Computed values

1. Sn3PbTe4 (Pm-3m, #221): r²SCAN+rVV10 magnetic moment 0.00 μB/atom